First-principles data

At the r2SCAN+rVV10 level, Ba2RhIr in R3m shows a color coordinate L* of 70, a redness (a*) of -1, a b* value of -4 and a CIE 1976 a,b chroma of 4.
At the r2SCAN+U shifted to the HSE06 gap level, LuWO4 in P2/c shows a principal index of refraction at λ = 589 nm with vibration direction 12° from c of 2.26, a refractive index for 589 nm light polarised parallel to the b-axis of 2.27 and a n(589 nm) at 18° from the a axis of 2.39.
At the r2SCAN+rVV10 shifted to the HSE06 gap level, Tl2NbOCl5 in I4mm shows an E_onset (direct absorption, α = 1/μm) of 3.55 eV, a computed absorption onset energy minus bandgap of 0.55 eV, an E_onset (direct absorption, α = 10/μm) of 4.07 eV, a linear absorption coefficient (direct transitions, 589 nm) of 0.00 per μm and a photovoltaic efficiency limit of a 0.5 μm film from direct optical transitions of 1.1 %.
At the r2SCAN+rVV10 level, rocksalt manganese telluride in Fm-3m shows a bulk modulus divided by modulus of rigidity of 1.64, a speed of longitudinal sound waves of 4.11 km s⁻¹, a shear-wave speed cs of 2.38 km s⁻¹, an average acoustic velocity of 2.65 km s⁻¹, a θ_Debye of 272 K and a theoretical minimum κL of 0.59 W/mK. In experiments on MnTe (hexagonal, P63/mmc), the longitudinal speed of sound is 3.32 km/s (306 K, in 40 kOe magnetic field), the transverse speed of sound is 1.83 km/s (81 K, in 40 kOe magnetic field) and the Debye temperature is 160 K.
At the r²SCAN level, Sm2Mo2C3 in C2/m shows a worst-axis ρ0λ of 30.4 ×10⁻¹⁶ Ω m².
According to r2SCAN+U, CeTi2O5 in P-1 has an energy above hull (E_hull) of 65 meV per atom and a density ρ of 4.81 g/cm^3.
According to r²SCAN, YMg2Au4Sn in R-3m has an Y 4d electron count per atom (filled states) of 2.3, an occupied Y 4d band center relative to the Fermi level of -2.60 eV, an Au 5d electron count per atom (filled states) of 9.7, an occupied Au 5d band center relative to the Fermi level of -4.98 eV, a Sn 5s electron count per atom (filled states) of 1.8 and an occupied Sn 5s band center relative to the Fermi level of -7.22 eV.
At the HSE06 level, Re2O4Cl5 in P-1 shows a magnitude of the largest Re magnetic moment within atomic spheres of 0.31 μB.
According to r²SCAN, SrCo2P4 in I4/mmm has an unscreened free-carrier plasma energy ħω_p of 4.05 eV, a lowest unscreened intraband plasma energy over electric-field directions of 3.76 eV, a first (lowest) plasmon energy of 16.10 eV, a solar absorptance αs (opaque) of 52 %, a daylight transmittance of a 10 nm film of 32 % and a width of the hyperbolic frequency range of 0.00 eV.
According to r2SCAN+rVV10, AgPuBr5 in C2/c has a modulus of the Pu atomic spin moment with SO coupling of 3.87 μB and a spin contribution to the total magnetic moment with SOC of 3.88 μB per formula unit.
At the r2SCAN shifted to the HSE06 gap level, Cs2Pd4U6S17 in P4/mnc shows a refractive index for 589 nm light polarised normal to the c axis of 3.53 and a nc(589 nm) of 3.32.
At the r²SCAN level, ordered W0.5Mo0.5B in I4_1md shows an imaginary part of the dielectric constant due to interband transitions at 3 eV of 14 and an imaginary part of the dielectric constant due to interband transitions at 5 eV of 14.
According to r²SCAN, Ba2AgZn2 in Amm2 has a shear modulus μ of 12.1 GPa, an elastic modulus (E) of 31.1 GPa, a negative ratio of transverse to axial strain of 0.29, a density ρ of 5.49 g/cm^3, a B of 23.5 GPa and a universal anisotropic index of 1.1.
According to r²SCAN, ErPN2 in P2_1/m has an Er 5d electron count per atom (filled states) of 1.4, an occupied Er 5d band center relative to the valence band maximum of -4.54 eV, a P 3p electron count per atom (filled states) of 2.2, an occupied P 3p band center relative to the valence band maximum of -6.55 eV, a N 2p electron count per atom (filled states) of 4.3 and an occupied N 2p band center relative to the valence band maximum of -4.10 eV.
At the r²SCAN level, Sr2Ga3Si2 in C2/m shows a real permittivity ε′ at 633 nm of 4.6 and an ε″(633 nm) of 19.
At the r²SCAN level, Y3AsP2 in I4/mmm shows an atomic volume of 24 Å³ per atom.
According to r²SCAN, Ag2Cr2SiS6 in C2/m has a conduction-band effective mass at 13° from [101] of 1.8 m₀, an electron effective mass me* along the b direction of 2.3 m₀ and a conduction-band effective mass at 23° from [10−1] of 2.4 m₀.
According to r²SCAN, LaPt3Al6 in P2_1/m has a Drude plasma energy ħΩ_p of 3.79 eV, an rms electron group velocity at EF of 5.33 ×10⁵ m/s, an electrical resistivity times electron MFP of 19.6 ×10⁻¹⁶ Ω m², a smallest principal plasma frequency of 2.11 eV, a maximum plasma energy ħω_p of 5.22 eV and a ρ × λ (best axis) of 10.3 ×10⁻¹⁶ Ω m².
At the r2SCAN+U+rVV10 level, Ni3Ge2O5(OH)4 in P31m shows a bulk modulus B0 of 69 GPa.
According to r²SCAN, MnCo2ZnC in P4/mmm has a reflectivity for light of wavelength 450 nm of 50 %, a reflectivity for light of wavelength 550 nm of 49 %, a reflectivity for light of wavelength 633 nm of 48 % and a reflectivity for light of wavelength 650 nm of 48 %.
At the r²SCAN level, CeNiGa2 in Cmmm shows a mean Bader atomic volume of cerium of 21.4 Å³, a mean Bader atomic volume of nickel of 15.6 Å³ and a mean Bader atomic volume of gallium of 19.4 Å³.
At the r²SCAN level, ScRu2In in Fm-3m shows a Bader partial charge averaged over Sc sites of 1.53 e, a Bader partial charge averaged over Ru sites of -0.94 e and a Bader partial charge averaged over In sites of 0.35 e.
At the r²SCAN level, Eu2H2BrCl in P4mm shows a Vzz at the H nucleus of -0.027 ×10²¹ V/m², a H quadrupolar asymmetry parameter ηQ of 0.96, a modulus of the hydrogen nuclear quadrupole coupling e²Qq/h of 0.0019 MHz, a highest nuclear quadrupole resonance frequency of hydrogen of 0.0019 MHz, a Vzz at the Br nucleus of -0.58 ×10²¹ V/m² and a Br quadrupolar asymmetry parameter ηQ of 0.00.
According to r²SCAN, CaRuB in P-6m2 has a mean Bader atomic volume of calcium of 13.3 Å³, a mean Bader atomic volume of ruthenium of 23.3 Å³ and a mean Bader atomic volume of boron of 12.7 Å³.